Rb2Co(SO4)2·6H2O Tutton's salt
functional: r2SCAN+U and HSE06
optical permittivity ε_opt: 2.20
ionic contribution to the dielectric constant: 2.83
optical index n: 1.48
refractive index anisotropy (Δn): 0.018
below-bandgap Fresnel reflectance: 0.038
electronic polarizability: 23.3 Å³ per formula unit
lab value: refractive index 1.4859 (at 589 nm, least principal value, 298 K), size of the birefringence 0.0155 (monoclinic Tutton's salt, single crystal, at 589 nm)